First-principles data

1. Hf2ZrS3Se3 (Cm): PET-OMAD-S+D3(BJ) (machine-learned potential) G_H 32.25 GPa, polycrystalline Young's modulus (Hill) 77.91 GPa, Poisson's ratio (Voigt–Reuss–Hill average) 0.208
2. ordered Ta0.5Nb0.5Al3 (Cmmm), neutral niobium-on-tantalum antisite (NbTa), -0.75% biaxial strain in the (010) plane ({001} in the parent tetragonal cell), 32-atom supercell, referenced to the pure elements: r²SCAN+SOC (remark: doubtful: it includes the strain energy of another functional's geometry) E_f -0.47 eV
3. (110) TiTaC2 surface (P4/mmm), 4.4 Å thick film: LDA theoretical energy band gap 0.00 eV
4. (101) Hf4NiP surface (P4/mcc), 8.0 Å thick film: PBEsol density of states within about 0.2 eV of the Fermi energy 0.940 states/eV per atom